Calculated properties

formula & system & theory & remark & energy above bulk rutile (P42/mnm) plus free NH$_3$ and H$_2$O at 0 K [meV per cation] & E$_{rel}$ of the parent bulk (ref. bulk rutile, P42/mnm) [meV per cation] \\
\hline
isolated slab of 6 cation layers cleaved from bulk brookite TiO$_2$ parallel to (001) & nitrogen incorporated at both surfaces, 1 × (2 N replacing 3 O) per side in each 50 Å² surface cell, axes of the 9.2 × 5.4 × 5.1 Å cell & LDA on r2SCAN+rVV10 geometries & not checked against measurements; these methods wrongly put other TiO2 phases below rutile & 662.8 & -31.7 \\